PBE+D4 gives GaInO3(0001) surface (#148) (4.7 Å thin film) an electron affinity (EA) of 3.9 eV.
LAK predicts that the (001) surface of diamond cubic Si (Fd-3m) (20.5 Å film, hydrogen-capped) has an electron affinity (EA) of 3.7 eV.
WC gives a (110)-oriented slab of thallium monoiodide (thickness of about 15 Å, with substitution of the outermost Tl by In) an electron affinity (EA) of 4.2 eV.
HSE06 predicts that a two-dimensional structure of ZrSnS4 (#10) (number of layers: 1) has an electron affinity (EA) of 6.1 eV.